InAlP2 (P-4m2) was studied in r2SCAN+rVV10, where its formation energy equals -0.5 eV/atom.

Within r²SCAN, Al2ZnSiN4 (P-42m) is found to have a formation energy of -1.2 eV/atom.

Bi2SnCuCo3Zr3 (Imm2) was studied in r2SCAN+rVV10, where its formation energy equals -0.3 eV/atom.

Within HSE06, Zn5CdSe3S3 (Pmc21) is found to have a formation energy of -0.9 eV/atom.

Within r²SCAN, W2NiS4F2 (P-3m1) is found to have a formation energy of -1.3 eV/atom.

Within r²SCAN, Li3Mn3Ge2 (P-4m2) is found to have a formation energy of -0.2 eV/atom.

Within r2SCAN+rVV10, WNb2ThO10 (Cmm2) is found to have a formation energy of -3.0 eV/atom.

Within r2SCAN+U, CaFeScO4 (P21/m) is found to have a formation energy of -3.0 eV/atom.